crystal, system, theory, remark, result
BF* dissociation to B* and F* on the Rh(211) surface, -, harmonic transition-state theory on r2SCAN+rVV10//rev-vdW-DF2, the same calculation in rev-vdW-DF2 missed its lab check on barriers; the slab's lower magnetic state isn't used, "decadic logarithm of the forward rate coefficient in s⁻¹ at 200 °C -4.1; decadic logarithm of the forward rate coefficient in s⁻¹ at 300 °C -1.2; decadic logarithm of the forward rate coefficient in s⁻¹ at 400 °C 0.9; common logarithm of the rate constant of the back reaction in s⁻¹ per site, at 300 °C and unit coverages 4.7"
reaction MoCp(CO)2(NO)* → Mo(CO)2(NO)* + (Cp)* on Mo(110) precovered with 4.6 H per nm², supercell area of 1.75 nm², harmonic transition-state theory on optB88-vdW//rev-vdW-DF2, "the same calculation in rev-vdW-DF2 missed its lab check on clean surfaces' barriers; DFT didn't follow the whole path; may be too fast, as any rise to the separated fragments isn't counted", "decadic logarithm of the forward rate coefficient in s⁻¹ at 200 °C -14.9; decadic logarithm of the forward rate coefficient in s⁻¹ at 300 °C -9.9; decadic logarithm of the forward rate coefficient in s⁻¹ at 400 °C -6.4; log10 of the probability of reaction per impinging gas molecule at 300 °C, provided the layer does not block it 0.0"
reaction Ru(tmm)(CO)3* → Ru(tmm)(CO)2* + CO* on Ru(10-11), tmm: trimethylenemethane, harmonic transition-state theory on optB88-vdW//rev-vdW-DF2, the same calculation in rev-vdW-DF2 missed its lab check on barriers; the saddle is mainly another motion than the bond's breaking, "decadic logarithm of the forward rate coefficient in s⁻¹ at 200 °C 11.3; decadic logarithm of the forward rate coefficient in s⁻¹ at 300 °C 11.6; decadic logarithm of the forward rate coefficient in s⁻¹ at 400 °C 11.8; common logarithm of the rate constant of the back reaction in s⁻¹ per site, at 300 °C and unit coverages 2.8; log10 of the reactive sticking probability at 300 °C 0.0"
reaction IrF* → Ir* + F* on Ir(111) precovered with 3.9 CO per nm², supercell area of 1.03 nm², harmonic transition-state theory on r2SCAN+rVV10//rev-vdW-DF2, the same calculation in rev-vdW-DF2 missed its lab check on clean surfaces' barriers, decadic logarithm of the forward rate coefficient in s⁻¹ at 200 °C -2.2; decadic logarithm of the forward rate coefficient in s⁻¹ at 300 °C 0.5; decadic logarithm of the forward rate coefficient in s⁻¹ at 400 °C 2.4